Calculated properties

DFT (PBE) predicts that rhombohedral GeTe (-1.5% biaxial strain in the (0001) plane) has a computed bandgap of 0.21 eV. In experiments on unstrained GeTe (R3m), the optical gap is 0.5 eV.